[r2SCAN+SOC] AgCu₂O₄ (space group C2/c), zinc replacing copper, substituted fraction x = 1/8: electronic DOS in a window of about ±0.4 eV centered on the Fermi energy = 0.351 states/eV per atom
[r2SCAN+rVV10] Ba₃CaIr₂O₉ (space group P3̄m1): electronic DOS in a window of about ±0.4 eV centered on the Fermi energy = 0.258 states/eV per atom, spin polarisation of the electronic states near the Fermi level = -53.57 %, largest atomic spin magnetic moment = 0.941 μB
[r2SCAN+rVV10] Ge₂NiPd₂V (space group P4̄m2), neutral palladium-on-vanadium antisite defect, periodic cell with 24 atoms: electronic DOS in a window of about ±0.4 eV centered on the Fermi energy = 0.539 states/eV per atom, spin polarisation of the electronic states near the Fermi level = -12.35 %, total magnetization of the cell = 9.117 μB, largest atomic spin magnetic moment = 2.095 μB
[HSE12s] Sr2Pd5P2 (space group P4/mmm), neutral Sr vacancy (16-fold site), 36-atom cell: electronic DOS in a window of about ±0.4 eV centered on the Fermi energy = 0.338 states/eV per atom
[rVV10] NbPtS₃Te (space group Pm): electronic DOS in a window of about ±0.4 eV centered on the Fermi energy = 0.440 states/eV per atom, GH = 26.47 GPa, Hill-averaged Young's modulus = 67.26 GPa, Poisson's ratio (Hill) = 0.270
[HISS] ScPt7 (space group Fm-3m), neutral Sc vacancy, 32-atom cell: electronic DOS in a window of about ±0.4 eV centered on the Fermi energy = 0.742 states/eV per atom
[DFT-r2SCAN] O₈Ru₃Ti (space group P2/m): electronic DOS in a window of about ±0.4 eV centered on the Fermi energy = 0.582 states/eV per atom
[DFT-r2SCAN] Fe₃Mn₂Ni₃ (space group P4mm), palladium replacing nickel (next to 4 Fe, 4 Mn and 4 Ni), substituted fraction x = 1/12: electronic DOS in a window of about ±0.4 eV centered on the Fermi energy = 0.614 states/eV per atom, spin polarisation of the electronic states near the Fermi level = -49.18 %, total magnetization of the cell = 71.26 μB, largest atomic spin magnetic moment = 3.698 μB
[rMS-RPBEl] CuRuZn₂ (space group P4/mmm), neutral vacant copper site, periodic cell with 32 atoms: electronic DOS in a window of about ±0.4 eV centered on the Fermi energy = 0.407 states/eV per atom
[vdW-DF2] ordered Ti₄Al₂.₅Ga₀.₅ (space group Immm): electronic DOS in a window of about ±0.4 eV centered on the Fermi energy = 0.695 states/eV per atom
[DFT (LDA)] AgPd₂Zn (space group P4/mmm), gallium replacing zinc, doped with 25% gallium: electronic DOS in a window of about ±0.4 eV centered on the Fermi energy = 0.269 states/eV per atom
[DFT (LDA)] Zr5C2N3 (space group I4/mmm), neutral N vacancy (site 2 of 2), 50-atom cell: electronic DOS in a window of about ±0.4 eV centered on the Fermi energy = 0.288 states/eV per atom
[MS1] dizirconium silicide (space group I4/mcm), sodium replacing silicon, substituted fraction x = 1/8: electronic DOS in a window of about ±0.4 eV centered on the Fermi energy = 0.624 states/eV per atom
[DFT-PBEsol] B2 VRu (space group Pm-3m), Sb substituting for V, 1 in 16: electronic DOS in a window of about ±0.4 eV centered on the Fermi energy = 1.424 states/eV per atom, spin polarisation of the electronic states near the Fermi level = 23.93 %, total magnetization of the cell = 8.143 μB, largest atomic spin magnetic moment = 0.638 μB
[TM] FFeSe (space group P3m1): electronic DOS in a window of about ±0.4 eV centered on the Fermi energy = 0.752 states/eV per atom, spin polarisation of the electronic states near the Fermi level = -18.43 %, largest atomic spin magnetic moment = 2.859 μB
[v2-sregTM] Fe₃SiW₂ (space group P6₃/mmc): electronic DOS in a window of about ±0.4 eV centered on the Fermi energy = 0.861 states/eV per atom, spin polarisation of the electronic states near the Fermi level = -29.39 %, largest atomic spin magnetic moment = 1.568 μB
[DFT-r2SCAN] Ca₃MgN (space group Pm3̄m): electronic DOS in a window of about ±0.4 eV centered on the Fermi energy = 0.625 states/eV per atom
[DFT-HSE06] C54 titanium disilicide (space group Fddd), lead replacing titanium, substituted fraction x = 1/12: electronic DOS in a window of about ±0.4 eV centered on the Fermi energy = 0.286 states/eV per atom
[HSE03] ordered PtSSe₀.₅Te₀.₅ (space group P2/m), neutral sulfur-on-selenium antisite defect, periodic cell with 24 atoms: electronic DOS in a window of about ±0.4 eV centered on the Fermi energy = 0.112 states/eV per atom
[N12] 4Hb-TaS2 (space group P63/mmc), Ca substituting for Ta (site 1 of 2), 1 in 12: electronic DOS in a window of about ±0.4 eV centered on the Fermi energy = 0.471 states/eV per atom
[DFT-r2SCAN] BaGa₂Ni₂ (space group I4/mmm), neutral boron interstitial defect, periodic cell with 25 atoms: electronic DOS in a window of about ±0.4 eV centered on the Fermi energy = 0.597 states/eV per atom
[DFT (LDA)] Al₃Ca₃Ge₂Zn (space group P31m), arsenic replacing germanium, substituted fraction x = 1/6: electronic DOS in a window of about ±0.4 eV centered on the Fermi energy = 0.338 states/eV per atom
[LAK] half-Heusler MgPtSn: electronic DOS in a window of about ±0.4 eV centered on the Fermi energy = 0.411 states/eV per atom
[SOGGA] FeMn₂Ni₆Pt₃ (space group P4/mmm), germanium replacing nickel (next to 4 Mn, 4 Ni and 4 Pt), substituted fraction x = 1/24: electronic DOS in a window of about ±0.4 eV centered on the Fermi energy = 0.860 states/eV per atom, spin polarisation of the electronic states near the Fermi level = -9.13 %, largest atomic spin magnetic moment = 3.401 μB
[DFT-PBEsol] Mo₆PbRh (space group Pm3̄): electronic DOS in a window of about ±0.4 eV centered on the Fermi energy = 0.823 states/eV per atom, alloy formation enthalpy from the Pm3̄n parent compounds Mo₃Rh and Mo₃Pb = 18.71 meV/atom
[DFT-HSE06] ordered Ta₀.₅Nb₀.₅W₁.₇₅Mo₀.₂₅ (space group P3m1), neutral vacant tungsten site (next to 4 Ta and 4 W), periodic cell with 36 atoms: electronic DOS in a window of about ±0.4 eV centered on the Fermi energy = 0.463 states/eV per atom
[HISS] TiV₅W₂ (space group I4/mmm), tantalum replacing titanium, substituted fraction x = 1/4: electronic DOS in a window of about ±0.4 eV centered on the Fermi energy = 0.862 states/eV per atom
[r2SCAN+SOC] BaCuRhSn₂ (space group F222): electronic DOS in a window of about ±0.4 eV centered on the Fermi energy = 0.646 states/eV per atom
[DFT-r2SCAN] Ca2HfPt7P3 (space group F222), Pd substituting for Pt (site 2 of 4), 1 in 14: electronic DOS in a window of about ±0.4 eV centered on the Fermi energy = 0.313 states/eV per atom
[r2SCAN+rVV10] Al₂Hf₂Ni₃Pd (space group P4̄m2), iron replacing nickel (site 2 of 3), substituted fraction x = 1/12: electronic DOS in a window of about ±0.4 eV centered on the Fermi energy = 0.590 states/eV per atom
[r2SCAN+SOC] Mo₁₅Ta (space group Pm3̄m), neutral hydrogen interstitial defect, periodic cell with 32 atoms: electronic DOS in a window of about ±0.4 eV centered on the Fermi energy = 0.555 states/eV per atom
[BEEF-vdW] ordered Zr₀.₇₅Ti₀.₂₅CoNiZn (space group I4̄2m): electronic DOS in a window of about ±0.4 eV centered on the Fermi energy = 0.684 states/eV per atom